## tetragonal Ti<sub>2</sub>YAs<sub>3</sub> in I4/mmm
HSE06 results
calculated band gap E<sub>g</sub>: 0.00 eV

## tetragonal SnFe<sub>7</sub> in I4/mmm
PBEsol+DMFT results
maximum dynamically screened moment of a d shell in the paramagnetic state: 2.341 μ_B
max. d-shell μ<sub>inst</sub>: 2.605 μ_B

## ZrPdSi in Pnma
PBEsol results
modulus of rigidity (Hill average): 99.68 GPa
modulus of elasticity (Hill average): 251.7 GPa
isotropic Poisson ratio (VRH): 0.263
polycrystalline longitudinal sound velocity: 6.313 km/s
isotropic aggregate V<sub>S</sub>: 3.582 km/s
Debye temperature from elastic constants: 469.7 K

## α-MoB<sub>2</sub>
WC results
mean density of states in a window of roughly ±0.2 eV centred on E<sub>F</sub>: 0.492 states/eV per atom
mean Fermi speed: 6.456 10⁵ m/s